We ran hybrid DFT (HSE06) on Ag_Mo in free-standing monolayer 2H-MoTe2 and found that its stable charge state at midgap Fermi level is 0.00 e, its upper limit of the stable charge-state range is 1 e and its most negative stable charge state is -1 e. We ran hybrid DFT (HSE06) on H_ad–Ni_W complex, free-standing 2H-phase WS2 single layer and found that its stable charge state at midgap Fermi level is 0.00 e, its upper limit of the stable charge-state range is 1 e and its most negative stable charge state is -1 e. When sulfur adatom on a single layer of InSe in vacuum, with no substrate is calculated with dielectric-dependent range-separated hybrid r²SCAN (remark: a charge is only barely stable), the stable charge state at midgap Fermi level is 0.00 e, the upper limit of the stable charge-state range is 1 e and the most negative stable charge state is 0.00 e. When an adatom of Li on free-standing monolayer 1T-HfS2 is calculated with rev-vdW-DF2, the stable charge state at midgap Fermi level is 1 e. We ran rev-vdW-DF2 on F/2H-MoS2 (adatom on a free-standing monolayer, ε_xx = ε_yy = +2%) and found that its stable charge state at midgap Fermi level is 0.00 e. When Si adsorbed on free-standing monolayer 1T-PtSe2 is calculated with dielectric-dependent range-separated hybrid r²SCAN, the stable charge state at midgap Fermi level is 0.00 e, the upper limit of the stable charge-state range is 1 e and the most negative stable charge state is -1 e. When an adatom of Al on the Se face on free-standing monolayer WSSe (Janus 2H) is calculated with r²SCAN+rVV10, the stable charge state at midgap Fermi level is 1 e. When Pt adsorbed on free-standing monolayer 1T-SnSe2 is calculated with dielectric-dependent range-separated hybrid r²SCAN, the stable charge state at midgap Fermi level is 0.00 e, the upper limit of the stable charge-state range is 2 e and the most negative stable charge state is 0.00 e.